| Crystal | Space group | Theory | Result |
|---|---|---|---|
| LiPbF3 | P4mm, no. 99 | r²SCAN | density 7.35 g/cm³; E_compound − E_competing phases 13 meV atom⁻¹; atomization energy per atom 4.20 eV atom⁻¹ |
| ThSbTe | P4/nmm, no. 129 | r2SCAN+rVV10 | density 8.94 g/cm³; E_compound − E_competing phases -50 meV atom⁻¹; atomization energy per atom 5.11 eV atom⁻¹; DOS(EF) 0.41 per eV per atom |